## low-density a-InGaZnO4 (ρ = 5.53 g/cm³), O atom (bonded to 1 In and 2 Zn; 3.08 Å from the defect) at an O vacancy holding one H (charge -1; as H on metal; the missing O was bonded to 1 In, 2 Ga and 1 Zn; nearest metals Ga at 1.8 Å, In at 2.5 Å, Ga at 2.5 Å, Zn at 2.7 Å and Zn at 2.9 Å)
HSE06 on r²SCAN geometries results
remark: such values missed their lab check; a learned potential made the glass; it may ionize in a larger cell; metals trap two of the electrons, and in HSE06 such forms are almost never as stable as charge +1; includes a lasting rearrangement of the glass
oxygen-17 quadrupolar coupling C_Q: 5.80 MHz